{"compound": "bare Mo(110)", "system": "reaction SiMe2(nOct)(NMe2) → SiMe2(nOct)* + NMe2* (SiMe2(nOct)(NMe2) = (dimethylamino)dimethyl(octyl)silane), 1.54 nm² cell, gas at 10 Pa", "method": "transition-state theory on r2SCAN+rVV10", "remark": "this method missed its lab check on sticking probabilities; crowded by its periodic images; with estimated vibrations", "lg(A/s⁻¹) for the forward reaction of the adsorbed reactant, T = 250 °C": 11.2, "log10 k_fwd (k_fwd in s⁻¹, adsorbed reactant) at 250 °C": 6.7}
{"compound": "clean Ru(0001)", "system": "reaction Ru(tmm)(CO)3 → Ru(tmm)(CO)2* + CO* (Ru(tmm)(CO)3 = tricarbonyl(trimethylenemethane)ruthenium) at a full inhibitor layer of butylamine (bound by BuNH2 → C4H10N* + ½ H2; 2.5 per nm²), in-plane cell area 1.57 nm², pressure of the gas 10 Pa", "method": "transition-state theory on r2SCAN+rVV10", "remark": "not checked against measurements; from a constrained structure, not a true saddle; the inhibitors move aside, over an unknown barrier; the rate leaves out the wait in a deeper state, so may be far too fast; the top may be a constrained point on the way into the layer; with estimated vibrations", "lg(A/s⁻¹) for the forward reaction of the adsorbed reactant, T = 250 °C": 12.8, "log10 k_fwd (k_fwd in s⁻¹, adsorbed reactant) at 250 °C": 4.8}
{"compound": "SiOCH model surface of methylated a-SiO₂ (2.8 Si-CH₃/nm², 1.4 OH/nm²)", "system": "reaction O-[C4H12NSi]* + Ru(EtCp)2 → O-Ru(EtCp)* + [C4H12NSi]EtCp (Ru(EtCp)2 = bis(ethylcyclopentadienyl)ruthenium) at a full inhibitor layer of bis(dimethylamino)dimethylsilane (bound by SiMe2(NMe2)2 + H* → SiC4H12N* + C2H7N; 0.7 per nm²), in-plane cell area 1.45 nm², pressure of the gas 10 Pa", "method": "transition-state theory on r2SCAN+rVV10", "remark": "not checked against measurements; a higher saddle may lie on the way; from a constrained structure, not a true saddle; one patch of a glass that a learned potential made; the slab may have a lower form; with estimated vibrations", "lg(A/s⁻¹) for the forward reaction of the adsorbed reactant, T = 250 °C": 13.2, "log10 k_fwd (k_fwd in s⁻¹, adsorbed reactant) at 250 °C": -23.7}
{"compound": "clean W(110)", "system": "reaction [C4H7O]* + Ru(tmm)(CO)3 → [C4H7O]Ru(tmm)(CO)2* + CO (Ru(tmm)(CO)3 = tricarbonyl(trimethylenemethane)ruthenium) at a full inhibitor layer of butanal (bound by butanal → C4H7O* + ½ H2; 4.0 per nm²), less one molecule per cell,, in-plane cell area 1.48 nm², pressure of the gas 10 Pa", "method": "transition-state theory on r2SCAN+rVV10", "remark": "not checked against measurements; from a constrained structure, not a true saddle; with estimated vibrations", "lg(A/s⁻¹) for the forward reaction of the adsorbed reactant, T = 250 °C": 13.1, "log10 k_fwd (k_fwd in s⁻¹, adsorbed reactant) at 250 °C": 5.8}
{"compound": "amorphous Ta₂O₅ film surface with an areal OH density of 4.7/nm²", "system": "reaction O-H* + MoO2Cl2 → O-MoOCl2(OH)* at a full inhibitor layer of butylphosphonic acid (bound by BuPO3H2 + OH* → PC4H10O3* + H2O; 4.7 per nm²), less one molecule per cell,, in-plane cell area 1.27 nm², pressure of the gas 10 Pa", "method": "transition-state theory on r2SCAN+rVV10", "remark": "not checked against measurements; a surface atom is drawn up, over an unknown barrier; an unconfirmed saddle; one patch of a glass that a learned potential made; the reference layer relaxed to a lower form; the slab has a lower form; with estimated vibrations", "lg(A/s⁻¹) for the forward reaction of the adsorbed reactant, T = 400 °C": 12.3, "log10 k_fwd (k_fwd in s⁻¹, adsorbed reactant) at 400 °C": -4.3}
{"compound": "pristine (100) surface of TiN", "system": "reaction [C6H6N]* + Mo(C6H6)2 → [C6H6N]Mo(C6H6)* + C6H6 at a full inhibitor layer of aniline (bound by aniline → C6H6N* + ½ H2; 4.5 per nm²), less one molecule per cell,, in-plane cell area 1.78 nm², pressure of the gas 10 Pa", "method": "transition-state theory on r2SCAN+rVV10", "remark": "not checked against measurements; an unconfirmed saddle; other bonds change too; with estimated vibrations", "lg(A/s⁻¹) for the forward reaction of the adsorbed reactant, T = 250 °C": 12.7, "log10 k_fwd (k_fwd in s⁻¹, adsorbed reactant) at 250 °C": -6.3}
{"compound": "amorphous Al₂O₃ film surface with an areal OH density of 7.2/nm²", "system": "reaction Si2H6 → SiH2(SiH3)* + H*, in-plane cell area 1.11 nm², pressure of the gas 10 Pa", "method": "transition-state theory on r2SCAN+rVV10", "remark": "this method missed its lab check on sticking probabilities; a lower path may exist; includes a surface proton's move; one patch of a glass that a learned potential made; the saddle may be that of another motion; the slab has a lower form; with estimated vibrations", "lg(A/s⁻¹) for the forward reaction of the adsorbed reactant, T = 250 °C": 11.6, "log10 k_fwd (k_fwd in s⁻¹, adsorbed reactant) at 250 °C": -1.1}
{"compound": "clean C54-TiSi₂(001)", "system": "reaction Mo(NMe2)4 → Mo(NMe2)3* + NMe2* (Mo(NMe2)4 = tetrakis(dimethylamido)molybdenum), in-plane cell area 1.57 nm², pressure of the gas 10 Pa", "method": "transition-state theory on r2SCAN+rVV10", "remark": "this method missed its lab check on sticking probabilities; other bonds change too; the slab has a lower form; with estimated vibrations", "lg(A/s⁻¹) for the forward reaction of the adsorbed reactant, T = 250 °C": 15.2, "log10 k_fwd (k_fwd in s⁻¹, adsorbed reactant) at 250 °C": 5.9}